Simulation summary

Ba6Bi2Br3Sb (space group C2/m) was studied in DFT-PBEsol, where its formation energy per atom equals -1.5 eV per atom.